TiCu2Al (Fm-3m), +2% biaxial strain in the (110) plane by DFT (PBEsol) => density of states within about 0.2 eV of the Fermi level 0.436 states/eV per atom, mean Fermi velocity 4.838 10⁵ m/s, energy relative to the unstrained cell 9.085 meV/atom, mean in-plane stress, positive in tension 5.315 GPa